Simulation summary

crystal  case  method  result
isolated neutral Li–Zr atom pair  lowest-energy state found, μ > 0 for Zr(δ+) polarity  scalar-relativistic r²SCAN  dipole moment (1.4 Å apart) 1.08 D; dipole moment (1.5 Å apart) 0.61 D; dipole moment (1.6 Å apart) 0.19 D; dipole moment (1.8 Å apart) -1.18 D; dipole moment (2 Å apart) -0.59 D; dipole moment (2.2 Å apart) -2.19 D
gaseous Ta(OMe)5  name: pentamethoxotantalum  ωB97M-V without VV10//ωB97X-D3(BJ)  dipole moment 0.96 D
gaseous Al(C2H5)Br2  -  PBE0-D3(BJ)  dipole moment 2.04 D; HOMO energy -8.14 eV; calculated HOMO-LUMO gap 7.03 eV; zero-point energy 176.4 kJ/mol; standard entropy at 298 K 388 J/(mol K)
isolated neutral Kr–Sb atom pair  lowest-energy state found, μ > 0 for Sb(δ+) polarity  scalar-relativistic r²SCAN  dipole moment (3.5 Å apart) -0.43 D; dipole moment (3.75 Å apart) -0.25 D